Computed values

crystal; case; theory; remark; result
a-SnO2-Ga2O3-GeO2 (22.6 mol% GeO2 and 13 mol% Ga2O3, balance SnO2); -; r2SCAN+rVV10; a learned potential made the glass; density 5.82 g/cm³
a-Ge0.2As0.3Se0.5; -; r2SCAN+rVV10; a learned potential made the glass; "harmonic heat capacity (500 K) 0.319 J/(g K); harmonic heat capacity (600 K) 0.321 J/(g K)"
a-Te72Ge12Sb11Se5; -; r2SCAN+rVV10; a learned potential made the glass; "harmonic heat capacity (500 K) 0.210 J/(g K); harmonic heat capacity (600 K) 0.210 J/(g K)"
amorphous Ge20Sb7S50Te23; -; r2SCAN+rVV10; a learned potential made the glass; density 3.76 g/cm³
a-In2O3-GeO2-WO3 (34.2 mol% In2O3 and 26.8 mol% WO3, balance GeO2); -; r2SCAN+rVV10; "a learned potential made the glass; this method failed its lab check; its conductivities tend to be low"; "Allen-Feldman thermal conductivity at 300 K 0.635 W/(m K); thermal diffusivity at 300 K 0.274 mm²/s"
a-H0.4Si0.37B0.18C0.05 (density 1.777 g/cm³); -; r2SCAN+rVV10; "a learned potential made the glass; the alloy has partly unmixed; this method failed its lab check; its conductivities tend to be low"; Allen-Feldman thermal conductivity (600 K) 0.476 W/(m K)
a-B57N43 (density 2.684 g/cm³); -; r2SCAN; a learned potential made the glass; static dielectric constant 9.181
a-Te68Sb32; -; r2SCAN with HSE06's shift; a learned potential made the glass; refractive index at 1550 nm 5.109
a-Se52Ge20Te18P10; -; r2SCAN+rVV10; "a learned potential made the glass; this method failed its lab check; its conductivities tend to be low"; "Allen-Feldman thermal conductivity (100 K) 0.118 W/(m K); Allen-Feldman thermal conductivity (150 K) 0.125 W/(m K); Allen-Feldman thermal conductivity (200 K) 0.128 W/(m K); Allen-Feldman thermal conductivity (250 K) 0.129 W/(m K); Allen-Feldman thermal conductivity (400 K) 0.131 W/(m K); Allen-Feldman thermal conductivity (500 K) 0.131 W/(m K)"
a-Al0.25Si0.125O0.625; N incorporated on the O site; HSE06; "this method missed its lab check; a learned potential made the glass; HSE06 spreads holes too much in silica; only 2 of 6 sites gave a value"; standard deviation over sites of the vertical level above valence band (charge +1 to 0) 0.15 eV
Fe69Co16Sc15 amorphous alloy; -; r2SCAN; "a learned potential made the glass; some cells are partly ordered; this method failed its lab check"; vibrational thermal conductivity at 300 K 0.88 W/(m K)
amorphous Si58Y37Al5 oxynitride with 44% N; -; r2SCAN+rVV10; a learned potential made the glass; "Cahill-Pohl minimum thermal conductivity at 300 K 1.2 W/(m K); Cahill-Pohl minimum thermal conductivity at high temperature 1.4 W/(m K); longitudinal speed of sound 6.62 km/s; transverse speed of sound 3.62 km/s"